HSE06 predicts that Ba3O8Sb2 [#166] ((0001) in-plane biaxial strain of -1.2%) has a strain normal to the (0001) plane of 0.780 %.
r2SCAN gives GaInN2 [#160] ((0001) in-plane biaxial strain of -1%) a strain normal to the (0001) plane of 0.541 %.
r2SCAN predicts that In3Al2P2Sb3 [R3m] (-1.5% biaxial strain in the (0001) plane) has a strain normal to the (0001) plane of 0.839 %.
r2SCAN predicts that Sc2AsTe [P63/mmc] (-2% biaxial strain in the (0001) plane) has a strain normal to the (0001) plane of 1.543 %.
r2SCAN gives SrMgZn2Ge2 [P-3m1] (-1.6% biaxial strain in the (0001) plane) a strain normal to the (0001) plane of 1.294 %.
r2SCAN predicts that Ga3In2P4Sb [#160] ((0001) in-plane biaxial strain of +0.8%) has a strain normal to the (0001) plane of -0.387 %.
r2SCAN predicts that Br6MgSn [#148] ((0001) in-plane biaxial strain of -3%) has a strain normal to the (0001) plane of 1.977 %.
r2SCAN gives VIrCo [P63/mmc] (+1.5% biaxial strain in the (0001) plane) a strain normal to the (0001) plane of -0.787 %.
r²SCAN+D3(BJ) predicts that S2Se2TaW [#156] ((0001) in-plane biaxial strain of +2%) has a strain normal to the (0001) plane of -0.636 %.
r2SCAN gives Mg2SeTe [#156] ((0001) in-plane biaxial strain of -1.5%) a strain normal to the (0001) plane of 1.258 %.
r²SCAN+rVV10 gives GaSb3Se4Te2 [#160] ((0001) in-plane biaxial strain of -0.8%) a strain normal to the (0001) plane of 0.872 %.
r2SCAN predicts that wurtzite boron phosphide [#186] ((0001) in-plane biaxial strain of -2%) has a strain normal to the (0001) plane of 0.186 %.